DFT results

compound & case & functional & remark & ΔE‡ shift of the TS level by the inhibitor (inhibited − uninhibited, best site on each) [eV] \\
\hline
a-Al$_2$O$_3$ slab with 7.2 surface OH per nm² & reaction O-H* + MoF6 → O-MoF5* + HF at a full inhibitor layer of (dimethylamino)trimethylsilane (bound by SiMe3(NMe2) + H* → SiC3H9* + C2H7N; 2.7 per nm²), less one molecule per cell,, 1.11 nm² surface unit cell & r2SCAN+rVV10 & not checked against measurements; one patch of a glass that a learned potential made; the slab has a lower form & 0.34 \\